DFT results

tetragonal MnCu₄S₅ in I4̄
functional: vdW-DF2
near-Fermi-level density of states (DOS, window half-width ≈ 0.2 eV): 0.460 states/eV per atom
spin polarisation near the Fermi level: 34.33 %
maximum local spin moment: 1.773 μB